r2SCAN meta-GGA run on LaTaRu2 (P4/mmm) finished: enthalpy of formation = -0.28 eV/atom
r2SCAN meta-GGA run on Ca5Ni15B4 (P6_3/mmc) finished: enthalpy of formation = -0.30 eV/atom
r2SCAN+rVV10 run on K2CeAu2Se4 (C2/m) finished: enthalpy of formation = -1.15 eV/atom
r2SCAN meta-GGA run on Pu5Ir3 (I4/mcm) finished: enthalpy of formation = -0.64 eV/atom
r2SCAN meta-GGA run on La2PdAu3Sn2 (P3m1) finished: enthalpy of formation = -0.79 eV/atom
r2SCAN+rVV10 run on C13H12CuN2O8 (P-1) finished: enthalpy of formation = -0.50 eV/atom
r2SCAN meta-GGA run on LaIrC (P42/mmc) finished: enthalpy of formation = -0.56 eV/atom
r2SCAN+rVV10 run on C21H18O (P-1) finished: enthalpy of formation = -0.05 eV/atom
r2SCAN meta-GGA run on Li3Tl2 (R-3m) finished: enthalpy of formation = -0.27 eV/atom
r2SCAN meta-GGA run on paranatrolite (Na2Al2Si3O10·3H2O) finished: enthalpy of formation = -2.30 eV/atom
r2SCAN+U run on PbCd2MnO6 (P2_1/c) finished: enthalpy of formation = -1.40 eV/atom
r2SCAN+rVV10 run on C28H28CuN2O8 (P-1) finished: enthalpy of formation = -0.27 eV/atom